Calculated properties

At the r2SCAN+rVV10 level, HfCl₄/F-terminated TiN(111), the F filling every site of the would-be next N layer (undissociated, 1.08 molecules/nm²) (remark: an idealized termination; at best metastable, as a reacted form is lower in r2SCAN+rVV10) shows a smallest interatomic distance between non-bonded adsorbate Hf and surface F atoms of 3.40 Å and a largest Hf-Cl bond length change, adsorbed minus free molecule of 0.003 Å.